Simulation summary

crystal & symmetry & method & remark & excess enthalpy over a mechanical mixture of Fm-3m PbTe and Fm-3m PbS [meV atom⁻¹] \\
\hline
ordered PbTe₀.₅S₀.₅ & #123 & DFT-LDA & doubtful: the cell and its end members may not have kept one structure & 89.61 \\
ordered PbTe₀.₂₅S₀.₇₅ & #221 & DFT-LDA & doubtful: the cell and its end members may not have kept one structure & 73.94 \\